Computed values

formula, symmetry, functional, remark, ΔHf [eV/atom]
cubic Mg₂PbO₄, Fd3̄m, PBE+D3(BJ), doubtful: it includes the strain energy of another functional's geometry, -1.92
orthorhombic CuSn₄, Ccce, GGA-PBE, doubtful: it includes the strain energy of another functional's geometry, 0.04
monoclinic TaWMo₂, P2/m, GGA-PBEsol, -, -0.09
orthorhombic Mg₄ZnO₅, Immm, SevenNet-l3i5 (machine-learned potential), -, -2.42
monoclinic TiMoPt₂Ni₂, Cm, DFT-LDA, doubtful: it includes the strain energy of another functional's geometry, -0.50
MgSc2S4, Fd-3m, MACE-MPA-0 (machine-learned potential), -, -1.79
In5P4As, Imm2, r2SCAN meta-GGA, doubtful: it includes the strain energy of another functional's geometry, -0.37
WMoSe4, Pmma, PET-OMAD-S+D3(BJ) (machine-learned potential), -, -0.64